First-principles data

We ran DFT-LDA on manganese rhodium selenide (Mn3Rh2Se8) (space group No. 12) (remark: not the ground state) and found that its density of states within about 0.4 eV of the Fermi level is 0.589 states/eV per atom, its spin polarisation near the Fermi level is -21.41 % and its largest spin moment on one atom is 4.053 μB.

We ran r2SCAN meta-GGA on intermetallic NbCo2Cu (space group No. 225) and found that its density of states within about 0.4 eV of the Fermi level is 0.495 states/eV per atom.